Calculated properties

## cubic K2AgLuCl6 (Fm-3m)
HSE06 results
calculated band gap Eg: 5.00 eV

## Li2RhAl (F-43m)
SCAN results
calculated band gap Eg: 0.00 eV

## orthorhombic GeTeO4 (Cmmm), external pressure of 20 GPa
LDA results
calculated band gap Eg: 0.19 eV

## monoclinic Na4RuPtSb4 (C2/m)
PBE results
calculated band gap Eg: 0.00 eV

## orthorhombic ordered Sn0.25Ge0.75O2 (Immm), uniaxial strain ∥ [010]: +1.2%
PBEsol results
calculated band gap Eg: 1.12 eV

## cubic KNaGeF6 (F-43m), -1% (001) biaxial strain
GW (G₀W₀@PBE) results
calculated band gap Eg: 10.41 eV

## monoclinic ordered Y3Sc0.5Ga0.5N4 (C2/m)
PBE results
calculated band gap Eg: 0.39 eV

## hexagonal ordered AlSe0.5S0.5 (P-6m2), +1.5% (0001) biaxial strain
PBEsol+D3(BJ) results
calculated band gap Eg: 0.93 eV